Simulation summary

## CdBeO2 in I-42d
G0W0@r2SCAN, before the exciton results
theoretical band gap by G0W0, before the exciton: 3.43 eV

## TcCo5Al2 in I4/mmm
DFT-r2SCAN results
largest atomic moment: 2.04 μB
magnetisation: 0.99 T
size of the spin polarisation at Fermi level: 26 %
lead of parallel spins over the best other order: 45 meV per magnetic atom